Crystal & Space group & System & Theory & Result \\
\hline
Sb$_{3}$B$_{5}$N$_{8}$ & Pmm2, #25 & - & rev-vdW-DF2 & density 4.175 g/cm³; mean distance to the nearest neighbour 1.570 Å; lattice constant a 5.492 Å; lattice constant b 5.835 Å; lattice constant c 6.596 Å; mean distance from the Sb site to its 3 nearest neighbours 2.279 Å \\
CeZr & R$\bar{3}$m, #166 & biaxial ε$_{∥}$ = +1.5%, (0001) plane & GGA-PBEsol & strain normal to the (0001) plane -1.099 % \\
In$_{4}$NPAs$_{2}$ & R3m, #160 & - & GGA-PBEsol & density of states within about 0.2 eV of the Fermi level 0.092 states/eV per atom \\
HfWSi$_{2}$ & Pmmm, #47 & under an applied pressure of 3 GPa & GGA-PBE & density of states within about 0.2 eV of the Fermi level 0.532 states/eV per atom; mean Fermi velocity 5.377 10⁵ m/s \\
Pb$_{2}$TiSnO$_{6}$ & Amm2, #38 & - & GGA-PBEsol & calculated band gap 2.20 eV \\
SrSbP & P4/nmm, #129 & biaxial ε$_{∥}$ = +1.6%, (001) plane & r²SCAN & strain normal to the (001) plane -0.287 % \\
GeSi$_{2}$N$_{4}$ & R3m, #160 & - & DFT-LDA & volume 8.7 Å³ per atom \\
ordered Mg$_{0.5}$Zn$_{0.5}$SnO$_{3}$ & R3, #146 & +1.5% (0001) biaxial strain, out-of-plane dimension fixed & GGA-PBEsol & energy relative to the unstrained cell 6.520 meV/atom; mean in-plane stress, positive in tension 5.946 GPa \\
NbMn2 & P63/mmc & - & GGA-PBE & magnetic moment 0.23 μB per atom \\
WVSi$_{2}$ & Pmm2, #25 & biaxial ε$_{∥}$ = +3.6%, (010) plane & PET-OMAD-S (machine-learned potential) & volume 14.1 Å³ per atom \\
VMoN$_{2}$ & P4/mmm, #123 & - & MACE-MPA-0 (machine-learned potential) & formation energy -0.56 eV per atom \\
LiMnPO4 & I-4 & - & PET-OMat-S (machine-learned potential) & energy relative to the Pnma structure 16.31 meV/atom \\
ordered In$_{0.5}$Al$_{0.5}$N & P$\bar{6}$m2, #187 & fixed GaAlN$_{2}$ cell & GGA-PBEsol & mean distance to the nearest neighbour 1.908 Å; mean distance from the In site to its 3 nearest neighbours 1.908 Å \\
CdZnTe2 & P-4m2 & - & HSE06@PBE & calculated smallest direct gap 1.492 eV \\
ScAlO3 & R3c & - & GGA-PBE & calculated smallest direct gap 4.758 eV \\
ZrNiSn & P-62m & - & GGA-PBE & density of states within about 0.2 eV of the Fermi level 0.572 states/eV per atom \\
CoZnO$_{3}$ & R$\bar{3}$, #148 & -0.5% strain applied along the [0001] axis & GGA-PBEsol & largest spin moment on one atom 0.656 μB; energy relative to the unstrained cell 0.207 meV/atom; uniaxial stress, positive in tension -0.913 GPa \\
Ag$_{2}$Au$_{2}$OSe & Amm2, #38 & - & GGA-PBE & density 8.879 g/cm³; mean distance to the nearest neighbour 2.263 Å; lattice constant a 7.765 Å; lattice constant b 4.055 Å; lattice constant c 8.372 Å; mean distance from the O site to its 4 nearest neighbours 2.143 Å \\
CaF2-type cobalt disilicide & - & biaxial ε$_{∥}$ = +0.5%, (001) plane & MACE-MPA-0 (machine-learned potential) & energy relative to the unstrained cell 0.349 meV/atom; mean in-plane stress, positive in tension 0.831 GPa \\
Ge$_{7}$Si$_{5}$ & P3m1, #156 & biaxial ε$_{∥}$ = -1.5%, (10$\bar{1}$0) plane & r²SCAN & energy relative to the unstrained cell 6.521 meV/atom; mean in-plane stress, positive in tension -3.178 GPa \\
Ag$_{2}$LiCl$_{2}$Br & P3m1, #156 & - & GGA-PBEsol & calculated band gap 1.61 eV \\
PbO$_{2}$ (plumbic oxide) & P4$_{2}$/mnm, #136 & fixed MnO$_{2}$ cell & GGA-PBEsol & mean distance to the nearest neighbour 1.834 Å; mean distance from the Pb site to its 6 nearest neighbours 1.875 Å \\
In$_{2}$CrO$_{3}$ & Pnma, #62 & - & PBE+U & lattice constant a 9.318 Å; lattice constant b 3.163 Å; lattice constant c 11.48 Å \\
Au$_{3}$PdSn$_{4}$ & P2/m, #10 & +1% strain applied along the [100] axis & PET-OMat-S (machine-learned potential) & energy relative to the unstrained cell 0.588 meV/atom; uniaxial stress, positive in tension 0.803 GPa \\